Fe2V3Sb(PO4)6 (P1) by r2SCAN+U => electrons per atom (filled shells, Fe 3d) 6.1, band centre from the valence band top (filled shells, Fe 3d) -4.04 eV, electrons per atom (filled shells, V 3d) 3.0, band centre from the valence band top (filled shells, V 3d) -2.39 eV, electrons per atom (filled shells, Sb 5s) 0.7, band centre from the valence band top (filled shells, Sb 5s) -12.14 eV
Y6Rh2S (yttrium rhodium sulfide) (P21/c) by r2SCAN => electrons per atom (filled shells, Y 4d) 2.0, band centre from the Fermi level (filled shells, Y 4d) -1.72 eV, electrons per atom (filled shells, Rh 4d) 8.4, band centre from the Fermi level (filled shells, Rh 4d) -2.48 eV, electrons per atom (filled shells, S 3p) 4.6, band centre from the Fermi level (filled shells, S 3p) -5.13 eV
CaRuF6 (calcium ruthenium fluoride) (R-3) by r2SCAN => electrons per atom (filled shells, Ru 4d) 5.5, band centre from the valence band top (filled shells, Ru 4d) -4.15 eV, electrons per atom (filled shells, F 2p) 5.6, band centre from the valence band top (filled shells, F 2p) -4.87 eV
C14Cl10 (P-1) by r2SCAN+rVV10 => electrons per atom (filled shells, C 2p) 2.8, electrons per atom (filled shells, Cl 3p) 5.0, band centre from the valence band top (filled shells, Cl 3p) -3.99 eV
Ag2S2O7 (C2/m) by r2SCAN => electrons per atom (filled shells, Ag 4d) 9.9, band centre from the valence band top (filled shells, Ag 4d) -1.18 eV, electrons per atom (filled shells, S 3p) 1.1, band centre from the valence band top (filled shells, S 3p) -7.02 eV, electrons per atom (filled shells, O 2p) 4.8, band centre from the valence band top (filled shells, O 2p) -4.37 eV
ThCoC2 (Amm2) by r2SCAN => electrons per atom (filled shells, C 2p) 3.1, band centre from the Fermi level (filled shells, C 2p) -5.18 eV
Sr4MnTiO8 (strontium manganese titanium oxide) (Cmmm) by r2SCAN+U => electrons per atom (filled shells, Mn 3d) 4.8, band centre from the valence band top (filled shells, Mn 3d) -3.76 eV, electrons per atom (filled shells, Ti 3d) 2.0, band centre from the valence band top (filled shells, Ti 3d) -3.02 eV, electrons per atom (filled shells, O 2p) 5.2, band centre from the valence band top (filled shells, O 2p) -1.80 eV
NbV2Ru (Fm-3m) by r2SCAN => electrons per atom (filled shells, Nb 4d) 4.5, band centre from the Fermi level (filled shells, Nb 4d) -2.12 eV, electrons per atom (filled shells, V 3d) 3.8, band centre from the Fermi level (filled shells, V 3d) -1.84 eV, electrons per atom (filled shells, Ru 4d) 7.2, band centre from the Fermi level (filled shells, Ru 4d) -3.08 eV
Rb2YGaSi4O12 (C2/c) by r2SCAN => electrons per atom (filled shells, Ga 4p) 0.8, band centre from the valence band top (filled shells, Ga 4p) -3.98 eV, electrons per atom (filled shells, Si 3p) 0.9, band centre from the valence band top (filled shells, Si 3p) -4.29 eV, electrons per atom (filled shells, O 2p) 5.1, band centre from the valence band top (filled shells, O 2p) -2.47 eV
durangite (NaAl(AsO4)F) by r2SCAN => electrons per atom (filled shells, O 2p) 5.1, band centre from the valence band top (filled shells, O 2p) -2.29 eV, electrons per atom (filled shells, F 2p) 5.7, band centre from the valence band top (filled shells, F 2p) -4.46 eV
intermetallic TaWMo (Fmm2) by r2SCAN => electrons per atom (filled shells, Ta 5d) 4.0, band centre from the Fermi level (filled shells, Ta 5d) -2.14 eV, electrons per atom (filled shells, W 5d) 4.9, band centre from the Fermi level (filled shells, W 5d) -2.60 eV, electrons per atom (filled shells, Mo 4d) 5.2, band centre from the Fermi level (filled shells, Mo 4d) -2.49 eV
intermetallic SrSn4 (Imma) by r2SCAN => electrons per atom (filled shells, Sn 5s) 1.6, band centre from the Fermi level (filled shells, Sn 5s) -6.90 eV, electrons per atom (filled shells, Sn 5p) 2.6, band centre from the Fermi level (filled shells, Sn 5p) -2.82 eV
K2SeCl4 (I4/mmm) by r2SCAN+rVV10 => electrons per atom (filled shells, K 3p) 6.0, band centre from the valence band top (filled shells, K 3p) -12.51 eV, electrons per atom (filled shells, Se 4p) 3.7, electrons per atom (filled shells, Cl 3p) 5.5, band centre from the valence band top (filled shells, Cl 3p) -2.54 eV
Sb3Te2S (P-3m1) by r2SCAN+rVV10 => electrons per atom (filled shells, Sb 5s) 1.9, band centre from the Fermi level (filled shells, Sb 5s) -9.26 eV, electrons per atom (filled shells, Sb 5p) 2.8, band centre from the Fermi level (filled shells, Sb 5p) -4.06 eV, electrons per atom (filled shells, Te 5s) 1.9, band centre from the Fermi level (filled shells, Te 5s) -11.70 eV
(H3O)C2O2Cl2F·5H2O (P-1) by r2SCAN+rVV10 => electrons per atom (filled shells, Cl 3p) 5.1, band centre from the valence band top (filled shells, Cl 3p) -1.93 eV, electrons per atom (filled shells, F 2p) 5.3, band centre from the valence band top (filled shells, F 2p) -5.20 eV
AlPuF6 (Fm-3m) by r2SCAN+U => electrons per atom (filled shells, Al 3p) 0.5, band centre from the valence band top (filled shells, Al 3p) -6.87 eV, electrons per atom (filled shells, Pu 6d) 0.9, band centre from the valence band top (filled shells, Pu 6d) -5.86 eV, electrons per atom (filled shells, Pu 5f) 5.2, band centre from the valence band top (filled shells, Pu 5f) -0.42 eV
Zn2P2S6 (P-1) by r2SCAN+rVV10 => electrons per atom (filled shells, Zn 3d) 10, band centre from the valence band top (filled shells, Zn 3d) -6.37 eV, electrons per atom (filled shells, P 3p) 2.9, electrons per atom (filled shells, S 3p) 4.7, band centre from the valence band top (filled shells, S 3p) -2.63 eV
intermetallic BaAg2ZnAl (Imm2) by r2SCAN => electrons per atom (filled shells, Al 3p) 2.9, band centre from the Fermi level (filled shells, Al 3p) -2.15 eV
intermetallic FeRhAu2 (P4mm) by r2SCAN => electrons per atom (filled shells, Fe 3d) 6.5, band centre from the Fermi level (filled shells, Fe 3d) -3.59 eV, electrons per atom (filled shells, Rh 4d) 8.4, band centre from the Fermi level (filled shells, Rh 4d) -2.48 eV, electrons per atom (filled shells, Au 5d) 9.7, band centre from the Fermi level (filled shells, Au 5d) -4.47 eV
LiCe2N3 (lithium cerium nitride) (Immm) by r2SCAN => electrons per atom (filled shells, Ce 5d) 1.8, band centre from the valence band top (filled shells, Ce 5d) -2.26 eV, electrons per atom (filled shells, Ce 4f) 0.9, band centre from the valence band top (filled shells, Ce 4f) -1.10 eV, electrons per atom (filled shells, N 2p) 3.9, band centre from the valence band top (filled shells, N 2p) -1.66 eV
ordered Cs0.4Na0.6I (C2/m) by r2SCAN+rVV10 => electrons per atom (filled shells, Cs 5p) 6.0, band centre from the valence band top (filled shells, Cs 5p) -7.11 eV, electrons per atom (filled shells, I 5p) 5.7, band centre from the valence band top (filled shells, I 5p) -0.84 eV
GdPdSb (P63mc) by r2SCAN => electrons per atom (filled shells, Gd 5d) 2.1, band centre from the Fermi level (filled shells, Gd 5d) -3.03 eV, electrons per atom (filled shells, Gd 4f) 7.1, band centre from the Fermi level (filled shells, Gd 4f) -5.91 eV, electrons per atom (filled shells, Pd 4d) 9.3, band centre from the Fermi level (filled shells, Pd 4d) -3.55 eV
La2GeSi (C2/m) by r2SCAN => electrons per atom (filled shells, La 5d) 2.2, band centre from the Fermi level (filled shells, La 5d) -1.93 eV, electrons per atom (filled shells, La 4f) 0.1, band centre from the Fermi level (filled shells, La 4f) -1.53 eV, electrons per atom (filled shells, Ge 4s) 1.3, band centre from the Fermi level (filled shells, Ge 4s) -8.36 eV
PuRh3C (Pm-3m) by r2SCAN => electrons per atom (filled shells, Pu 6d) 2.3, band centre from the Fermi level (filled shells, Pu 6d) -3.68 eV, electrons per atom (filled shells, Pu 5f) 5.3, band centre from the Fermi level (filled shells, Pu 5f) -1.26 eV, electrons per atom (filled shells, Rh 4d) 8.1, band centre from the Fermi level (filled shells, Rh 4d) -3.13 eV
FeC4PH12Br4 (F-43m) by r2SCAN+rVV10 => electrons per atom (filled shells, Fe 3d) 6.1, band centre from the valence band top (filled shells, Fe 3d) -3.59 eV, electrons per atom (filled shells, C 2p) 3.6, electrons per atom (filled shells, P 3p) 2.5, electrons per atom (filled shells, H 1s) 0.6, band centre from the valence band top (filled shells, H 1s) -4.57 eV
MoHC2O3Cl6 (P-1) by r2SCAN+U+rVV10 => electrons per atom (filled shells, Mo 4d) 3.8, band centre from the valence band top (filled shells, Mo 4d) -3.80 eV, electrons per atom (filled shells, H 1s) 0.3, band centre from the valence band top (filled shells, H 1s) -7.53 eV, electrons per atom (filled shells, C 2p) 1.7, band centre from the valence band top (filled shells, C 2p) -6.09 eV
La8Bi4AsTe3 (R-3m) by r2SCAN+rVV10 => electrons per atom (filled shells, La 5d) 2.0, electrons per atom (filled shells, La 4f) 0.2, band centre from the Fermi level (filled shells, La 4f) -1.90 eV, electrons per atom (filled shells, Bi 6s) 1.6, band centre from the Fermi level (filled shells, Bi 6s) -10.79 eV, electrons per atom (filled shells, Bi 6p) 3.7
BaNiZn3 (Cmcm) by r2SCAN => electrons per atom (filled shells, Ba 5p) 6.0, band centre from the Fermi level (filled shells, Ba 5p) -13.86 eV, electrons per atom (filled shells, Ni 3d) 9.1, band centre from the Fermi level (filled shells, Ni 3d) -1.64 eV, electrons per atom (filled shells, Zn 3d) 10, band centre from the Fermi level (filled shells, Zn 3d) -7.34 eV
intermetallic Ba3Pt4Ga2 (C2/m) by r2SCAN => electrons per atom (filled shells, Ga 4p) 2.4, band centre from the Fermi level (filled shells, Ga 4p) -2.97 eV
intermetallic BaPtIn (P213) by r2SCAN => electrons per atom (filled shells, Ba 5p) 6.0, band centre from the Fermi level (filled shells, Ba 5p) -13.96 eV, electrons per atom (filled shells, Pt 5d) 9.3, band centre from the Fermi level (filled shells, Pt 5d) -2.94 eV, electrons per atom (filled shells, In 5s) 1.5, band centre from the Fermi level (filled shells, In 5s) -5.44 eV
Na4PuO4(OH)3·2H2O (P-1) by r2SCAN+U => electrons per atom (filled shells, Pu 6d) 1.7, band centre from the valence band top (filled shells, Pu 6d) -3.12 eV, electrons per atom (filled shells, Pu 5f) 4.8, band centre from the valence band top (filled shells, Pu 5f) -1.56 eV, electrons per atom (filled shells, O 2p) 4.8, band centre from the valence band top (filled shells, O 2p) -2.15 eV
intermetallic Ca3Pd3TlPb2 (Amm2) by r2SCAN => electrons per atom (filled shells, Pd 4d) 9.5, band centre from the Fermi level (filled shells, Pd 4d) -2.92 eV, electrons per atom (filled shells, Tl 6s) 1.6, band centre from the Fermi level (filled shells, Tl 6s) -6.71 eV, electrons per atom (filled shells, Tl 6p) 2.4, band centre from the Fermi level (filled shells, Tl 6p) -2.08 eV